| compound | symmetry | case | theory | remark | result | expt. |
|---|---|---|---|---|---|---|
| magnesium selenate | Pmn2₁ | - | r2SCAN+rVV10 | doubtful: it includes the strain energy of another functional's geometry | enthalpy of formation -1.6 eV/atom | MgSeO4 (phase not stated): formation enthalpy = -968.51 kJ/mol, or -1.673 eV/atom (298 K) |
| BLaRh₂Ru | P4/mmm | at the lattice parameters of ScRuRh₂B | r2SCAN | - | average nearest-neighbour interatomic distance 2.210 angstrom; average distance from the La site to its 12 nearest neighbors 2.892 angstrom | - |
| Al₂As₃BiGa₂ | Fmm2 | - | r2SCAN | - | enthalpy of formation -0.4 eV/atom | - |
| CMoV | I-42d | - | r2SCAN+SOC | - | enthalpy of formation -0.3 eV/atom | - |
| ClLiO₂ | Cmcm | - | HSE06+D3 | - | unit cell dimension a 5.137 angstrom; unit-cell parameter c 6.056 angstrom; D_calc 2.219 g cm⁻³; average nearest-neighbour interatomic distance 1.657 angstrom; shortest O–X distance (X in the first shell) 1.544 angstrom; distance from oxygen to the furthest atom in its first coordination sphere 1.544 angstrom | - |
| ordered Ba₀.₅Sr₀.₅ZnSn | P-3m1 | - | PBEsol | doubtful | ρ(300 K) 104 μΩ-cm | - |
| BaCo₂Ge₂ | I4/mmm | - | HSEsol | - | minimum optical phonon frequency ω_min at the Γ point (imaginary modes negative) 109.3 cm^-1 | - |
| ordered BaS₀.₂₅Se₀.₇₅ | Cmmm | under biaxial strain of -1.2% in the (100) plane | PET-OMAD-S+D3(BJ) (machine-learned potential) | - | average volume per atom 33 Å^3/atom | - |